Simulation summary

Task: estimate the r²SCAN result for an O atom (bonded to 4 Zn; 3.29 Å from the defect) at an O vacancy with one H 3.5 Å away (charge -1; as H on metal; the missing O was bonded to 1 In and 3 Zn; the metals nearest to the vacant site are In at 1.6 Å, Zn at 1.9 Å, Zn at 2.6 Å, Zn at 2.6 Å and Zn at 3.0 Å) in a-InZnO (In:Zn = 1:5) (remark: not checked against measurements; a learned potential made the glass; metals trap two of the electrons, and in HSE06 such forms are almost never as stable as charge +1; includes a lasting rearrangement of the glass; without the cell's charged background, about 0.2 eV higher per unit of positive charge; with the core hole its sign may differ).
Answer: initial-state O 1s binding-energy shift (relative to its element's mean in the defect-free film) 0.35 eV and initial-state O 1s binding-energy shift (relative to the same atom without the defect) -0.01 eV

Task: estimate the r²SCAN on HSE06 geometries result for the (O<sub>N</sub> + S<sub>N</sub>) complex in BN in F-43m (charge +1, spin 1/2, about Cs symmetry, nucleus: N with 4 B at 1.53 to 1.58 Å, 4.0 Å from the atom with the most spin) (remark: this charge is never the stable one).
Answer: net spin on the atom (in its Voronoi cell) 0.013 electrons

Task: estimate the HISS result for a V<sub>Ga</sub> center in gallium antimonide (GaSb) (μ<sub>tot</sub>(q = -1) = 2 μB, μ<sub>tot</sub>(q = -2) = 1 μB) (remark: the spin is unsure; such barriers missed their lab check, and real ones can be far lower).
Answer: Marcus capture barrier (electron capture at charge -1) 0.71 eV and Marcus capture barrier (hole capture at charge -2) 0.17 eV

Q: What does r²SCAN give for an O atom (bonded to 2 Ga and 2 Zn; to 2 Ga and 1 Zn without the defect; 3.88 Å from the defect) at interstitial H (charge -1; as a hydroxyl; nearest metals Zn at 2.4 Å, Zn at 2.4 Å, Zn at 2.4 Å, Ga at 2.6 Å and In at 2.7 Å) in amorphous In-Ga-Zn oxide (In:Ga:Zn = 1:3:2) (remark: such values missed their lab check; a learned potential made the glass; metals trap two of the electrons, and in HSE06 such forms are almost never as stable as charge +1; includes a lasting rearrangement of the glass)?
A: The quadrupole coupling C_Q of ¹⁷O is -2.58 MHz and the field-gradient asymmetry η is 0.55.